Calculations on a (11-20) slab of ordered InP₀.₆As₀.₄ [R3m] (4.2 Å film) with DFT (PBEsol) yield an ionization energy of 5.27 eV.